Computed values

DD-RSH-CAM predicts that C_Mg in ordered Mg0.5Zn0.5Se (P-4m2) (an ordered alloy) has a distance between C and its nearest neighbor Se in the +2 charge state of 2.02 angstrom, a C dopant offset from the lattice site at q = +2 of 0.02 angstrom, a distance between C and its nearest neighbor Se in the +1 charge state of 1.93 angstrom, a C dopant offset from the lattice site at q = +1 of 0.58 angstrom, a distance between C and its nearest neighbor Se in the -1 charge state of 1.72 angstrom and a C dopant offset from the lattice site at q = -1 of 2.93 angstrom.